[r2SCAN meta-GGA] rhombohedral BaSrSSe (R3m, rhombohedral) (remark: without LO-TO splitting): top zone-centre optical mode = 201 1/cm